Simulation summary

| Formula | Case | Theory | Remark | Arrhenius activation energy at 250 °C, relative to the adsorbed state [eV] | Common logarithm of the forward reaction rate coefficient (per second, from the adsorbed state) at 250 °C | log10(k_−1/s⁻¹) for the reverse step at 250 °C | log10 of the reactive sticking coefficient at 250 °C |
|---|---|---|---|---|---|---|---|
| amorphous HfO2 film surface with an areal OH density of 6.7/nm² | reaction O-H* + Hf(NMe2)4 → O-Hf(NMe2)3* + HNMe2 (Hf(NMe2)4 = tetrakis(dimethylamido)hafnium) at a full inhibitor layer of butanoic acid (bound by nPrCOOH + OH* → C4H7O2* + H2O; 5.0 per nm²), less one molecule per cell,, 1.19 nm² supercell, gas pressure 10 Pa | transition-state theory on ωB97M-V//r2SCAN+rVV10 | not checked against measurements; a surface atom is drawn up, over an unknown barrier; an unconfirmed saddle; one patch of a glass that a learned potential made; the top may be a constrained point on the way into the layer; with estimated vibrations | 1.21 | -2.4 | 3.7 | -13.0 |